| Crystal | Symmetry | experimental value | Method | Result |
|---|---|---|---|---|
| β-GeSe2 | P21/c | band gap 2.5 eV (crystalline) | HISS | HISS-predicted energy gap 2.81 eV; calculated smallest vertical gap relative to the band gap Eg, both from HISS 0.00 eV |
| ordered Ga0.5Al0.5N | P3m1, No. 156 | - | DD-RSH-CAM with spin-orbit coupling | calculated band gap 4.86 eV |